SiO2(0001) (α-quartz, bare, siloxane termination), reaction Ta(NMe2)5 → Ta(NMe2)4* + NMe2* (dissociative adsorption), 1.44 nm² cell by HSE06-D3(BJ)//r2SCAN+rVV10 (remark: not checked against measurements) → adsorption energy before reaction (negative if bound) -0.85 eV